gaseous W(CO)4(N2)⁺, doublet, cation of: tetracarbonyl(dinitrogen)tungsten
functional: ωB97X-D3(BJ)
largest C-W-N angle: 176 degrees

gaseous W(CO)5(NCMe)⁺, doublet, cation of: (acetonitrile)pentacarbonyltungsten
functional: ωB97X-D3(BJ)
largest C-W-N angle: 180 degrees